| Compound | Space group | Functional | Average DOS within approximately ±0.2 eV of the Fermi level [states/eV per atom] |
|---|---|---|---|
| tetragonal TiTaRu₂Si₄ (titanium tantalum ruthenium silicide) | P4mm, #99 | AM05 | 0.647 |